Crystal  Space group  expt.  Method  Superconducting transition temperature from isotropic Eliashberg theory [K]
B2CPd2Th  I4/mmm  superconducting temperature = 14.5 K (LuNi2B2C type)  isotropic Eliashberg theory in PBEsol  10.0
LaPd5  Cmmm  -  isotropic Eliashberg theory in PBEsol  0.0
In5LaRh  P4/mmm  -  isotropic Eliashberg theory in PBEsol  0.0
NbTa  Cmmm  -  isotropic Eliashberg theory in PBEsol  10.9
InIrRuSn3  R3m  -  isotropic Eliashberg theory in PBEsol  4.3
CaAlSi  I41md  CaAlSi (C15 Laves, Fd-3m): superconducting temperature = 2.6 K (high-pressure synthesised phase)  isotropic Eliashberg theory in PBEsol  6.6
SrMg  Pm-3m  -  isotropic Eliashberg theory in PBEsol  0.0
AgH2Pd2  P3m1  -  isotropic Eliashberg theory in PBEsol  0.1